{"compound": "Hf3TiV2Si4Ge2", "space_group": "#25", "method": "optB86b-vdW", "remark": "doubtful: it includes the strain energy of another functional's geometry", "enthalpy of mixing ΔH_mix from the Cmmm end members Ti2VSi2Ge and Hf2VSi2Ge [meV per atom]": 8.246}
{"compound": "HfTi3V2Si4Ge2", "space_group": "#25", "method": "DFT-r2SCAN", "remark": "doubtful: the cell and its end members may not have kept one structure", "enthalpy of mixing ΔH_mix from the Cmmm end members Ti2VSi2Ge and Hf2VSi2Ge [meV per atom]": 9.105}